Within r2SCAN, cubic intermetallic MgNiZnSn (space group F-43m) is found to have an atomic volume of 16.1 Å³/atom. Within r2SCAN, Ti2PtCu (space group I4/mmm) is found to have a maximum local moment m_max of 0.62 μ_B, a magnetization of 0.00 T, a magnitude of the spin polarization at the Fermi level of 0.0 % and an energy by which FM order is favored over the best competing order of -6 meV per magnetic atom. Within r2SCAN, hexagonal dinickel germanide (space group P63/mmc) is found to have an atomic volume of 11.5 Å³/atom. rhombohedral calcium bismuth telluride (CaBi2Te4) (space group R-3m) was studied in r2SCAN+rVV10, where its theoretical minimum direct energy gap equals 1.21 eV. Within r2SCAN+U, tetragonal cesium vanadium oxide (CsV2O5) (space group P4/nmm) is found to have a theoretical minimum direct energy gap of 1.66 eV. monoclinic O6Re2Sb (space group C2/c) was studied in PBE, where its atomic volume equals 12.4 Å³/atom. Within PBE, cubic perovskite BaMoO3 (space group Pm-3m) is found to have an atomic volume of 13.4 Å³/atom. Within r2SCAN, K2NaMnF6 (space group I4/mmm) is found to have a ρ_calc of 3.16 g/cm^3, a decomposition energy (negative if stable) of -30 meV atom⁻¹ and an E_coh of 4.16 eV/atom. L12 LuPt3 was studied in PBE, where its shear modulus μ equals 79.6 GPa and its Young's modulus equals 208 GPa. orthorhombic bismuth nickel rhenium oxide (BiNiReO6) (space group Pna21) was studied in r2SCAN+U, where its magnetic moment per atom equals 0.00 Bohr magnetons per atom. Within HSE06 under pressure (with r2SCAN+rVV10's cells and pressures), CsAu3S2 (space group P-3m1) is found to have a change in the lowest direct HSE06 energy gap per unit volumetric strain of 4.71 eV. rhombohedral As3Ta4Te2 (space group R3m) was studied in r2SCAN+rVV10, where its atomic volume equals 20.3 Å³/atom.